First-principles data

Crystal & Symmetry & Case & Method & Remark & Result \\
\hline
Mo_i in a-C:H with 36 at.% H & - & total charge 0, sample mean over the set of cells & r²SCAN & the glass is a bond-switching model & Bader charge of Mo (at the transition state of migration) 1.07 e; strain energy of the glass (at the transition state of migration) 4.58 eV \\
La2O3(0001) (hexagonal, hydroxylated, 10.0 OH/nm²) & - & Mo atom (bonded to 2 O and 2 Cl, and to 2 O of the surface) of intact adsorbed MoO2Cl2, coverage = 0.83/nm2 & r²SCAN on r²SCAN+rVV10 geometries & one of several forms of this termination; the surface is metastable, as it has a lower form; partly dissociated, with a bond stretched by over 18%; a bond of the surface opens; a little less sure, as it converged slowly & Bader charge of Mo (with the core hole, counting its charge) 2.27 e; adsorbate's gain of Bader electrons with the core hole (which overstates the charge transfer) 0.47 \\
O(2×1)/Mo(110) with threefold-hollow adsorption at θ_O = 0.5 & - & surface Mo atom (bonded to 2 O and 10 Mo, and to Cl of the adsorbate; 1.1 Å below the adsorbate-free surface's top heavy atom) beside intact adsorbed HfCp2Cl2, coverage = 0.89/nm2 & r²SCAN on r²SCAN+rVV10 geometries & - & Bader charge of Mo (ground state) 0.64 e; Bader charge of Mo (with the core hole, counting its charge) 0.18 e \\
tetragonal titanium trialuminide & #139 & Mo diffusing by the vacancy mechanism, starting from Mo_Al + V_Al, lowest-energy pair with Mo moved to the Ti site & r²SCAN & - & Bader charge of Mo (at the transition state) -1.44 e; magnetic moment of Mo (at the transition state) 0 μB; relaxation volume (at the transition state) -1.5 Å³; shortest Mo-Al distance (at the transition state) 2.69 Å; shortest Mo-Ti distance (at the transition state) 2.73 Å \\